{"formula": "FeAgAl2", "sg": "P4/mmm", "xc": "r2SCAN with spin–orbit coupling", "orbital moments (spins along c, Fe) [μB]": 0.033, "orbital moments (spins along a, Fe) [μB]": 0.042}
{"formula": "LaFe2GeP", "sg": "I4mm, no. 107", "xc": "r2SCAN with spin–orbit coupling", "orbital moments (spins along [1 −1 0], Fe) [μB]": 0.071, "orbital moments (spins along [110], Fe) [μB]": 0.064}
{"formula": "Ni2Pd5Cu", "sg": "I4/mmm, no. 139", "xc": "r2SCAN with spin–orbit coupling", "orbital moments (spins along c, Ni) [μB]": 0.080, "orbital moments (spins along [1 −1 0], Ni) [μB]": 0.081}
{"formula": "Fe3C", "sg": "R-3c, no. 167", "xc": "r2SCAN with spin–orbit coupling", "orbital moments (spins along c, Fe) [μB]": 0.054, "orbital moments (spins along c, C) [μB]": -0.002, "orbital moments (spins along a, Fe) [μB]": 0.052, "orbital moments (spins along a, C) [μB]": -0.003}
{"formula": "Ti3TaCo4", "sg": "R-3m, no. 166", "xc": "r2SCAN with spin–orbit coupling", "orbital moments (spins along c, Ta) [μB]": -0.052, "orbital moments (spins along a, Ta) [μB]": -0.050}
{"formula": "Hf2CoPd", "sg": "C2/m, no. 12", "xc": "r2SCAN with spin–orbit coupling", "orbital moments (spins along [0.65 0 1], Co) [μB]": 0.040}
{"formula": "TiCoPdSn", "sg": "F-43m", "xc": "r2SCAN with spin–orbit coupling", "orbital moments (spins along [1 −1 1], Ti) [μB]": 0.014, "orbital moments (spins along [110], Ti) [μB]": 0.000}
{"formula": "NaFeS2", "sg": "C2/m", "xc": "r2SCAN with spin–orbit coupling", "orbital moments (spins along [0.28 0 1], Fe) [μB]": 0.032, "orbital moments (spins along [3 0 −1], Fe) [μB]": 0.032}
{"formula": "YMn2P2", "sg": "I4/mmm", "xc": "r2SCAN with spin–orbit coupling", "orbital moments (spins along [0 1 0.59], Y) [μB]": 0.002, "orbital moments (spins along [0 1 0.59], Mn) [μB]": 0.020, "orbital moments (spins along a, Y) [μB]": -0.003, "orbital moments (spins along a, Mn) [μB]": 0.014}
{"formula": "Ni3RhIr", "sg": "P-1, no. 2", "xc": "r2SCAN with spin–orbit coupling", "orbital moments (spins along [1 −0.20 0.05], Rh) [μB]": 0.036, "orbital moments (spins along [1 −0.20 0.05], Ir) [μB]": 0.038, "orbital moments (spins along [−0.43 0.81 1], Rh) [μB]": 0.056, "orbital moments (spins along [−0.43 0.81 1], Ir) [μB]": 0.087}
{"formula": "Ag2Cr2AsS6", "sg": "C2/m, no. 12", "xc": "r2SCAN with spin–orbit coupling", "orbital moments (spins along [1 0 −0.08], Cr) [μB]": -0.017}
{"formula": "MnFePd4", "sg": "Cmmm", "xc": "r2SCAN with spin–orbit coupling", "orbital moments (spins along c, Mn) [μB]": 0.015, "orbital moments (spins along c, Fe) [μB]": 0.058, "orbital moments (spins along a, Mn) [μB]": 0.014, "orbital moments (spins along a, Fe) [μB]": 0.054}
{"formula": "Zr2FeCu", "sg": "P4/mmm, no. 123", "xc": "r2SCAN with spin–orbit coupling", "orbital moments (spins along c, Zr) [μB]": -0.017, "orbital moments (spins along a, Zr) [μB]": -0.014, "orbital moments (spins along a, Fe) [μB]": 0.035}
{"formula": "CrNi14Si", "sg": "P4/mmm, no. 123", "xc": "r2SCAN with spin–orbit coupling", "orbital moments (spins along c, Cr) [μB]": 0.003, "orbital moments (spins along a, Cr) [μB]": 0.006}
{"formula": "V6CrPt", "sg": "Amm2, no. 38", "xc": "r2SCAN with spin–orbit coupling", "orbital moments (spins along b, Cr) [μB]": 0.018, "orbital moments (spins along c, Cr) [μB]": -0.006}
{"formula": "FeCu8", "sg": "I4/mmm, no. 139", "xc": "r2SCAN with spin–orbit coupling", "orbital moments (spins along c, Fe) [μB]": 0.064}